DFT results

HSE06 gives the point defect Te(Si) (site 1 of 3) in 6H-carborundum in P63mc (on 1 of 24 sublattice sites) (remark: doubtful) a net spin magnetic moment per cell of 0.000 μ_B.